Calculated properties

Q: What does r2SCAN+rVV10 give for orthorhombic NaScO2 (sodium scandium oxide) (No. 67)?
A: The calculated band gap is 4.25 eV.

Q: What does r2SCAN+rVV10 give for orthorhombic RbAuO2 (rubidium gold oxide) (No. 63)?
A: The net moment is 0.00 μB per atom.

Q: What does r2SCAN, from the optical spectrum give for cubic ZnSe (zinc selenide) (No. 225)?
A: The plasma energy of the free electrons is 2.37 eV.

Task: estimate the r2SCAN+U result for CuCoO2 (P63/mmc) (temperature: 300).
Answer: lattice thermal conductivity in its best direction at 300 K by the Boltzmann equation in r2SCAN+U 130.39 W/(m K), lattice thermal conductivity in its worst direction at 300 K by the Boltzmann equation in r2SCAN+U 120.32 W/(m K), ratio of the best direction's lattice thermal conductivity to the worst's at 300 K by the Boltzmann equation in r2SCAN+U 1.08, mean lattice thermal conductivity with one isotope of each element at 300 K by the Boltzmann equation in r2SCAN+U 126.69 W/(m K), mean width of the phonons, as a share of their frequency, at 300 K by the Boltzmann equation in r2SCAN+U 1.0 % and share of the lattice thermal conductivity that is tunnelling between modes at 300 K by the Boltzmann equation in r2SCAN+U 0.0 %